compound, space group, case, functional, remark, result
super-tetragonal BiFeO3, -, "under uniaxial strain of +3% in the [100] direction, other dimensions fixed", r2SCAN+rVV10, doubtful, hole mass (harmonic mean over directions) 2.964 m_e
Sc4Hf2TlIn, "P4/mmm, no. 123", -, DFT-LDA, -, calculated band gap 0.00 eV
V6NiBi2, "P-62m, no. 189", same cell size and shape as Ti6NiBi2, DFT (PBEsol), -, transverse speed of sound in a polycrystal 1.625 km/s; elastic Debye temperature 207.6 K
C7H7NO3Se, "P-1, no. 2", -, r2SCAN+rVV10, -, electron effective mass 2.72 electron masses